Computed values

PET-OMat-S+D3(BJ) (machine-learned potential) run on ordered Cd0.5Hg0.5S(11-20) slab (space group P3m1, no. 156), 6.2 Å thick layer finished: surface energy per unit area = 0.43 J/m^2
SevenNet-0 (machine-learned potential) run on LiCa (space group P4/mmm) (remark: doubtful: the cell and its end members may not have kept one structure) finished: enthalpy of mixing ΔH_mix with respect to pure Fm-3m calcium and Fm-3m lithium = 23.89 meV per atom
DFT (PBEsol) run on Na2LiGaAs2 (space group Cmce), (110) surface, 13.9 Å film finished: valence band maximum below the vacuum level = 4.16 eV
PET-MAD-S 1.6 (machine-learned potential) run on InBAsP(100) slab (space group Pmn2_1, no. 31), 7.4 Å thick layer finished: surface energy per unit area = 0.68 J/m^2
DFT (PBE) run on orthorhombic ZnGeN2(100) slab, 13.8 Å thick layer finished: surface energy per unit area = 1.56 J/m^2
optB88-vdW run on Mo3Se4 (space group R-3m), sheet, 1 layer finished: WF = 5.03 eV
DFT-LDA run on HfSSe (space group P3m1, no. 156) (remark: doubtful: it includes the strain energy of another functional's geometry) finished: ΔEf = -1.51 eV atom⁻¹
rev-vdW-DF2 run on WSiC2(11-20) slab (space group R3m, no. 160), 7.7 Å thick layer (remark: doubtful: it includes the strain energy of another functional's geometry) finished: surface energy per unit area = 2.30 J/m^2
rev-vdW-DF2 run on PtSeTe (space group P3m1, no. 156), two-dimensional (2D) nanosheet, 1-layer-thick film finished: near-Fermi-level density of states (DOS, window half-width ≈ 0.2 eV) = 0.286 states/eV per atom
PBE+D3(BJ) run on ScYCl6 (space group R3, no. 146) finished: softest optical mode frequency at q = 0 (negative if unstable) = 61.85 1/cm
SevenNet-l3i5 (machine-learned potential) run on Hf4C3N(11-20) slab (space group R-3m, no. 166), 4.9 Å thick layer finished: surface energy per unit area = 3.17 J/m^2
PBE+D3(BJ) run on CdI2-type PtSe2, biaxially strained by -1.5% in the (0001) plane finished: near-Fermi-level density of states (DOS, window half-width ≈ 0.4 eV) = 0.260 states/eV per atom
HSEsol run on wurtzite ZnTe(11-20) slab (space group P6_3mc, no. 186), 8.7 Å thick layer finished: EA = 3.19 eV [experiment: ZnTe (F-43m): electron affinity = 3.5 eV (approximate value)]
DFT (PBE) run on ZnLi (space group Cmmm, no. 65) finished: near-Fermi-level density of states (DOS, window half-width ≈ 0.4 eV) = 0.308 states/eV per atom, orientationally averaged unscreened plasma frequency = 7.188 eV, orientation-averaged ρλ product = 9.516 10⁻¹⁶ Ω m²
r2SCAN meta-GGA run on InSb, v_Sb^0 center, 32-atom cell, Sb-rich growth conditions (remark: doubtful) finished: E_form = 2.81 eV
HSE06+D3(BJ) run on ordered In0.4Ga0.2Al0.4P(11-20) slab (space group R3m, no. 160), 4.0 Å thick layer finished: EA = 3.40 eV
AM05 run on ordered Cu2Sb0.5As0.5 (space group P4mm, no. 99), Ge_As center, substituted fraction x = 1/4 finished: near-Fermi-level density of states (DOS, window half-width ≈ 0.4 eV) = 0.318 states/eV per atom
PBE+D3 run on beta-Ge3N4 (space group P63/m) (remark: doubtful: it includes the strain energy of another functional's geometry) finished: ΔEf = -0.07 eV atom⁻¹ [experiment: Ge3N4 (phase not stated): formation enthalpy = -15.1 kcal/mol (298 K)]
DFT (PBE) run on Ti3Sb (space group Pm-3n, no. 223), Cd_Sb center, Cd doping level: 12.5% (remark: doubtful: the average over energy may be far from the value at the Fermi level itself, and can even change the other way) finished: near-Fermi-level density of states (DOS, window half-width ≈ 0.4 eV) = 1.496 states/eV per atom
optB86b-vdW+U run on AlBiTi2O6 (space group R3, no. 146) finished: total magnetic moment per atom = 0.13 μB per atom
DFT (PBEsol) run on ordered Ta0.5Nb0.5, thin (100)-oriented layer, ~10 Å slab cut parallel to {100} of the cubic parent structure, with Hf occupying the outermost Nb sites finished: calculated band gap = 0.00 eV
LAK run on GaRu2P (space group P2_1, no. 4) (remark: doubtful: the gap is so narrow that the bands may be crossed or inverted) finished: calculated band gap = 0.12 eV
PET-OMat-S+D3(BJ) (machine-learned potential) run on SnSSe (space group P2/m, no. 10), P_Se center, substituted fraction x = 1/8 finished: ΔE_sub = 1.58 eV
r2SCAN meta-GGA run on ReCrO4 (space group P-43m, no. 215), Bi_Cr center, substituted fraction x = 1/8 finished: largest local spin magnetic moment μ_spin = 3.314 μB